Within r2SCAN, La$_2$Sc$_4$InGa$_5$ (I4/mmm, no. 139) is found to have a density ρ of 5.851 g/cm3, a mean NN distance of 2.976 Å, a length of lattice vector a of 4.963 Å, a cell parameter along the c axis of 21.22 Å, an average nearest-neighbor distance around In (CN = 13) of 3.148 Å and an average nearest-neighbor distance around Ga (CN = 13) of 3.206 Å.

Mg$_4$IrCuSn$_2$ (P$\bar{6}$m2, no. 187) was studied in r2SCAN, where its density ρ equals 6.365 g/cm3, its mean NN distance equals 2.706 Å, its length of lattice vector a equals 4.544 Å, its cell parameter along the c axis equals 8.613 Å and its avg. NN distance at the Cu site (11 neighbors) equals 2.908 Å.